ordered Mg$_{0.125}$Zn$_{0.875}$Se (F$\bar{4}$3m, cubic) by DFT-r2SCAN → occupation n_3d per Zn atom 10, normalized first moment of the occupied Zn 3d projected density of states about the VBM -6.29 eV, occupation n_4p per Se atom 5.2, normalized first moment of the occupied Se 4p projected density of states about the VBM -2.31 eV
Ba2RhPtIn4 (Amm2) by DFT-r2SCAN → occupation n_5s per In atom 1.3, occupied In 5s band center relative to the Fermi level -5.56 eV, occupation n_5p per In atom 2.3, occupied In 5p band center relative to the Fermi level -2.60 eV
Pd$_{2}$In$_{2}$O$_{7}$ (Fd$\bar{3}$m, cubic) by DFT-r2SCAN → occupation n_2p per O atom 4.8, normalized first moment of the occupied O 2p projected density of states about the VBM -2.87 eV
Cu2(PO4)(OH) (P21/c) by r2SCAN+U → occupation n_3d per Cu atom 9.2, normalized first moment of the occupied Cu 3d projected density of states about the VBM -3.28 eV, occupation n_1s per H atom 0.3, normalized first moment of the occupied H 1s projected density of states about the VBM -6.62 eV, occupation n_3p per P atom 1.1, normalized first moment of the occupied P 3p projected density of states about the VBM -5.33 eV
YCo5 (P6/mmm) by DFT-r2SCAN → occupation n_4d per Y atom 2.4, occupied Y 4d band center relative to the Fermi level -2.83 eV, occupation n_3d per Co atom 7.7, occupied Co 3d band center relative to the Fermi level -2.85 eV
TiWGe (Pnma) by DFT-r2SCAN → occupation n_4p per Ge atom 3.1, occupied Ge 4p band center relative to the Fermi level -4.10 eV
Cr$_{2}$Se$_{2}$BrCl (Pmm2, orthorhombic) by r2SCAN+rVV10 → occupation n_3p per Cl atom 5.4, normalized first moment of the occupied Cl 3p projected density of states about the VBM -3.37 eV
Sr$_{12}$Ga$_{6}$Al (Im$\bar{3}$, cubic) by DFT-r2SCAN → occupation n_4s per Ga atom 1.5, occupied Ga 4s band center relative to the Fermi level -5.72 eV, occupation n_4p per Ga atom 2.9, occupied Ga 4p band center relative to the Fermi level -1.18 eV, occupation n_3p per Al atom 3.6, occupied Al 3p band center relative to the Fermi level -0.48 eV